## CsCl-type CoSi
DFT (LDA) results
DOS near E_F (about ±0.2 eV): 1.005 states/eV per atom
avg. Fermi velocity v_F: 2.578 10⁵ m/s
spin polarization ratio near the Fermi energy: -25.93 %
maximum spin magnetic moment on a single atom: 0.188 μ_B

## Nb₂Cu₃Ag (P6̄m2)
DFT-r2SCAN results
density: 9.262 g/cm3
⟨d_NN⟩: 2.537 Å
lattice parameter a: 4.381 Å
cell length c: 5.225 Å
average distance between Cu and its 11 nearest neighbours: 2.715 Å
average distance between Ag and its 11 nearest neighbours: 2.725 Å

## Ba2ZrSnO6 (Fm-3m)
DFT (LDA) results
formation energy from the elements: -3.23 eV per atom

## Sc₃AlN₄ (Pm3̄m), at 2 GPa
DFT-PBEsol results
volume per atom: 10.5 Å³/atom

## Sr₂HfO₄ (Pbam), -1.5% biaxial strain in the (001) plane
PET-OMat-S (machine-learned potential) results
remark: without LO-TO splitting
highest optical phonon frequency at Γ: 630 cm-1

## Na₂CdSnS₃Se (Cm)
DFT-PBEsol results
calculated bandgap: 1.15 eV

## Li₃LaP₂ (P3̄m1)
mBJ results
calculated lowest direct band-gap energy E_dir: 1.457 eV

## 1T-PdS2 (P-3m1)
rVV10 results
softest optical mode frequency at q = 0 (negative if unstable): 225.0 cm-1

## MnCoPtNi (Pmmm), +1.5% biaxial strain in the (001) plane, other dimensions held
WC results
DOS near E_F (about ±0.2 eV): 1.200 states/eV per atom
avg. Fermi velocity v_F: 2.738 10⁵ m/s
spin polarization ratio near the Fermi energy: -26.57 %
maximum spin magnetic moment on a single atom: 3.360 μ_B

## Zr₂S (P6₃/mmc), +0.75% uniaxial strain along [0001]
r2SCAN+SOC results
volume per atom: 20.5 Å³/atom

## ScAsSSe₃ (P1)
DFT-r2SCAN results
calculated lowest direct band-gap energy E_dir: 0.857 eV

## RuPd₂PtGe₂ (P4̄m2)
DFT (LDA) results
calculated bandgap: 0.00 eV